With r2SCAN meta-GGA, we obtain for hexagonal LiO (P63/mmc) (+1.5% biaxial strain in the (0001) plane) a mean electron effective mass of 0.90 m_e.

Calculations on MgO2Zn (#156) with PBE+D3 yield a mean electron effective mass of 0.25 m_e.

Calculations on AlAs3Ga2 (#44) (+1.6% axial strain in the [010] direction) with LDA (VWN) yield a mean electron effective mass of 0.03 m_e.

Calculations on Al2O6SrTi (#155) with DFT (PBEsol) (remark: doubtful) yield a mean electron effective mass of 1.52 m_e.

With revTPSS, we obtain for Cd2Al3GaS8 (C2) a mean electron effective mass of 0.26 m_e.

Calculations on an atomically thin sheet of BiSbSeTe2 (+3% uniaxial strain along the shortest lattice vector, other dimensions fixed) with DFT (PBEsol) yield a mean electron effective mass of 0.09 m_e.

Calculations on GaIn3Se4 (#156) with PBEsol+D3 (remark: doubtful: the gap is so narrow that the bands may be inverted) yield a mean electron effective mass of 0.06 m_e.

With DFT (PBE), we obtain for AlF6LiMg (#149) a mean electron effective mass of 0.56 m_e.

With revPBE, we obtain for CaZnO2 (Cmmm) a mean electron effective mass of 0.35 m_e.

In the lab, GaP (F-43m) shows an electron mass of 0.25 m_e (n-type, cyclotron mass, B along [100], pulsed-field cyclotron resonance). With DFT (PBEsol), we obtain for zinc-blende GaP (F-43m) (+2% uniaxial strain along [110]) a mean electron effective mass of 0.33 m_e.

With r²SCAN+rVV10, we obtain for Ca2O6TiZr (#38) a mean electron effective mass of 1.09 m_e.

Calculations on La2Ti2O7 (Cmc21) (+3.6% shear strain between [010] and [100]) with DFT-LDA yield a mean electron effective mass of 1.51 m_e.